First-principles data

Y2TaNbO8 (space group P2), 1 + 1 superlattice by SCAN (remark: doubtful) => electron effective mass m* 2.71 m_e
W4S4Se3Te (space group Pm) by rSCAN => electron effective mass m* 0.45 m_e
In2AlGaP4 (space group No. 115), periodic 1/1 multilayer by DFT (PBEsol) => electron effective mass m* 0.12 m_e
PbZrO3 (PZO) (space group No. 99) by DFT (PBE) => electron effective mass m* 0.33 m_e
Pb2HfTiN4 (space group Cm), 1 + 1 superlattice by DFT (r2SCAN) => electron effective mass m* 0.47 m_e
HfSnGeSiO8 (space group No. 65), periodic 2/2 multilayer by DFT (r2SCAN) => electron effective mass m* 0.38 m_e
CdZnSeS (space group Pmm2), 3 + 3 superlattice by DFT (r2SCAN) => electron effective mass m* 0.13 m_e
Th2N2BrCl (space group No. 99), periodic 1/1 multilayer by optB88-vdW => electron effective mass m* 0.73 m_e
Al4P3As (space group Amm2) by DFT (PBE) => electron effective mass m* 0.31 m_e
NaLiAl2S4 (space group No. 156), periodic 1/1 multilayer by DFT (PBE) => electron effective mass m* 0.28 m_e
Sc2TaNbO8 (space group No. 65), periodic 2/2 multilayer by DFT (r2SCAN) => electron effective mass m* 1.01 m_e
InGa2N3 (space group No. 44) by r2SCAN+rVV10 => electron effective mass m* 0.10 m_e
Zn2SSe (space group No. 156) by rev-vdW-DF2 => electron effective mass m* 0.13 m_e
HfSnCl8 (space group No. 2), periodic 2/2 multilayer by DFT (LDA) (remark: doubtful) => electron effective mass m* 1.83 m_e
Mo2S2TeSe (space group R3m), 1 + 1 superlattice by DFT (LDA) => electron effective mass m* 0.53 m_e
HgAlGaS4 (space group No. 82), periodic 1/1 multilayer by DFT (PBE) => electron effective mass m* 0.22 m_e